TASK run on ZnSn4S2Se3 (space group Imm2, #44), with the lattice vectors of Cd4ZnS2Se3 finished: computed band gap = 0.23 eV
LDA run on VTiSi2 (space group P2/m, #10) finished: computed band gap = 0.00 eV
HSE06 run on ordered Cd0.5Hg0.5O (space group I-42d, #122) finished: computed band gap = 0.00 eV
LDA run on MoZnN2 (space group P6_3/mmc, #194), biaxial ε∥ = +0.5%, (0001) plane finished: computed band gap = 0.22 eV